Simulation summary

Crystal, Symmetry, Case, Functional, Remark, Result
WN (tungsten mononitride), Pnma, -, TPSS, -, density of states within about 0.2 eV of the Fermi level 0.414 states/eV per atom; energy relative to the Cm structure 106.0 meV/atom
MAX-phase Zr2InN, -, -, vdW-DF3-opt2, -, density of states within about 0.2 eV of the Fermi level 0.415 states/eV per atom
CuGeBi, P3m1, -, PBEsol, -, density of states within about 0.2 eV of the Fermi level 0.363 states/eV per atom; mean Fermi velocity 9.538 10⁵ m/s
Mn3Ga2Al, Cmmm, +1.5% shear strain between [010] and [001], r2SCAN, -, density of states within about 0.2 eV of the Fermi level 0.454 states/eV per atom; spin polarisation near the Fermi level -32.99 %; largest spin moment on one atom 3.005 μB; energy relative to the unstrained cell 0.892 meV/atom; shear stress 1.444 GPa
Nb3W2Mo4, P-3m1, -, PBEsol, doubtful, density of states within about 0.2 eV of the Fermi level 0.546 states/eV per atom
Si2CGe, Fmm2, "ε_[001] = -0.8%, uniaxial", GFN1-xTB (tight binding), -, "density of states within about 0.2 eV of the Fermi level 0.084 states/eV per atom; energy relative to the unstrained cell 0.448 meV/atom; uniaxial stress, positive in tension -1.006 GPa"
FePdRhGe, F-43m, -, HISS, -, density of states within about 0.2 eV of the Fermi level 0.544 states/eV per atom; spin polarisation near the Fermi level -34.86 %; largest spin moment on one atom 3.590 μB
NiAu3, P4/mmm, "-4.5% biaxial strain in the (001) plane, other dimensions held", PBEsol, -, "density of states within about 0.2 eV of the Fermi level 0.480 states/eV per atom; mean Fermi velocity 6.202 10⁵ m/s; energy relative to the unstrained cell 84.53 meV/atom; mean in-plane stress, positive in tension -22.27 GPa"
MgNi2In, P6_3/mmc, -, LDA, doubtful, density of states within about 0.2 eV of the Fermi level 0.604 states/eV per atom
PbGe, P63mc, -, r2SCAN+SOC, -, density of states within about 0.2 eV of the Fermi level 0.112 states/eV per atom
SrZrNi2, P4/mmm, -, PBEsol, -, density of states within about 0.2 eV of the Fermi level 0.659 states/eV per atom; mean Fermi velocity 3.644 10⁵ m/s; shear modulus (Hill average) 36.01 GPa; Young's modulus (Hill average) 93.16 GPa; elastic constant C11 143.3 GPa; elastic constant C12 50.47 GPa
TiRhCu, I4mm, -, LDA, -, "density of states within about 0.2 eV of the Fermi level 0.522 states/eV per atom; mean Fermi velocity 2.764 10⁵ m/s; Drude plasma energy (mean over directions) 3.146 eV; Drude plasma energy (in the basal plane) 3.142 eV; Drude plasma energy (along c) 3.156 eV; resistivity times mean free path, ρλ (mean over directions) 20.08 10⁻¹⁶ Ω m²"
YCo3B2, P6/mmm, at p = 5 GPa, LAK, -, density of states within about 0.2 eV of the Fermi level 0.493 states/eV per atom
Sr2BeSb2, Cmc2_1, -, rMS-RPBEl, -, density of states within about 0.2 eV of the Fermi level 0.080 states/eV per atom
TaGe2 (tantalum digermanide), I4/mmm, at the lattice parameters of MoGe2, BEEF-vdW, -, density of states within about 0.2 eV of the Fermi level 0.267 states/eV per atom; mean Fermi velocity 8.022 10⁵ m/s
ordered Ti0.5Zr0.5SnAs, P4mm, at the lattice parameters of TiZrSn2Sb2, LDA, -, density of states within about 0.2 eV of the Fermi level 0.564 states/eV per atom
TiCoIrSn, I-4m2, -, HSE06, "doubtful: the average over energy may be far from the value at the Fermi level itself, and can even change the other way", density of states within about 0.2 eV of the Fermi level 0.084 states/eV per atom
In3NPAs, P3m1, at p = 1 GPa, rMS-RPBEl, -, density of states within about 0.2 eV of the Fermi level 0.111 states/eV per atom
V4GaGe, P4/mmm, -, LDA, -, density of states within about 0.2 eV of the Fermi level 0.742 states/eV per atom
AgCuAl6, Fm-3m, -, r2SCAN-L, doubtful, density of states within about 0.2 eV of the Fermi level 0.409 states/eV per atom
Hf2Nb2CN3, Pmmm, on the lattice of Hf2Zr2CN3, OFR2, -, density of states within about 0.2 eV of the Fermi level 0.407 states/eV per atom
TiAuAl, Immm, -, vdW-DF-cx, -, density of states within about 0.2 eV of the Fermi level 0.876 states/eV per atom
Pd2GaSi, P4/mmm, -, LDA, -, density of states within about 0.2 eV of the Fermi level 0.310 states/eV per atom; mean Fermi velocity 8.171 10⁵ m/s
Hf5Pd, P4/mmm, -, optB88-vdW, -, density of states within about 0.2 eV of the Fermi level 1.015 states/eV per atom